{"formula": "Ba2HfOS3", "sg": "Immm", "case": "(001) biaxial strain, ε = -1%", "xc": "vdW-DF-cx", "computed band gap [eV]": 1.46}
{"formula": "intermetallic RhCo7", "sg": "P-6m2", "case": "(11-20) biaxial strain, ε = +2.4%", "xc": "r2SCAN meta-GGA", "volume [Å³ per atom]": 11.5}
{"formula": "ScIrPdB2", "sg": "I-4m2", "xc": "HSE06 hybrid DFT", "energy of formation [eV per atom]": -0.67}
{"formula": "Ga8TeSe4S3", "sg": "P3m1", "case": "-2.4% biaxial strain in the (0001) plane", "xc": "HSE06+D3", "lattice constant a [Å]": 3.643, "lattice constant c [Å]": 32.94, "density [g/cm³]": 4.814, "mean distance to the nearest neighbour [Å]": 2.404, "shortest distance from Te to its first shell of neighbours [Å]": 2.558, "longest distance from Te to its first shell of neighbours [Å]": 2.558}
{"formula": "C8H10FNO", "sg": "P-1", "xc": "GW (G0W0@r2SCAN)", "computed smallest direct gap [eV]": 5.665}
{"formula": "Na3ScCl6 (sodium scandium chloride)", "sg": "R3", "xc": "PET-OMat-S (machine-learned potential)", "elastic constant C44 [GPa]": 9.39, "Poisson's ratio (Hill average)": 0.315, "longitudinal speed of sound in a polycrystal [km/s]": 3.992, "transverse speed of sound in a polycrystal [km/s]": 2.075, "elastic Debye temperature [K]": 234.5}
{"formula": "theta-tantalum(III) nitride", "sg": "P-6m2", "case": "[1-100], [11-20] shear strain component = +6.75%", "xc": "GGA-PBEsol", "computed band gap [eV]": 0.00, "experimental value": "unstrained TaN (ε, hexagonal B35): band gap 0 eV (a metal, no gap)"}
{"formula": "intermetallic LiVRhTl", "sg": "F-43m", "xc": "GGA-PBEsol", "remark": "doubtful", "mean electronic relative permittivity": 41.02, "long-wavelength refractive index (mean over directions)": 6.404}